Computed values

| crystal | space group | system | theory | elastic Debye temperature θ_D [K] |
|---|---|---|---|---|
| IrRh2Al3 | #123 | - | PBEsol | 471.6 |
| LaYAu2O4 | #164 | 1 + 1 superlattice | MACE-MPA-0 (machine-learned potential) | 241.0 |
| Ni3Au | #12 | - | EAM (force field) | 271.8 |
| SrCuGe2 | #63 | - | PET-MAD-S 1.6 (machine-learned potential) | 318.6 |
| ordered Zr2Si0.5Ge0.5 | #125 | 1 + 1 superlattice | PBEsol | 449.9 |
| CrTi2HfC2N2 | #8 | 2 + 2 superlattice | MACE-MPA-0 (machine-learned potential) | 662.3 |
| TiTaCo | Fmmm | - | MACE-MPA-0 (machine-learned potential) | 288.6 |
| Nb4P2BN | #164 | 1 + 1 superlattice | PET-OMat-S (machine-learned potential) | 534.6 |
| LaZrScSi | Amm2 | 1 + 1 superlattice | PET-MAD-S 1.6 (machine-learned potential) | 256.9 |
| V6GaNi | #200 | 1 + 1 superlattice | PET-OMat-S (machine-learned potential) | 460.2 |
| ordered Al0.5Ga0.5N | #156 | 1 + 1 superlattice | r2SCAN | 756.2 |
| MgHf2 | #166 | - | PBEsol | 278.3 |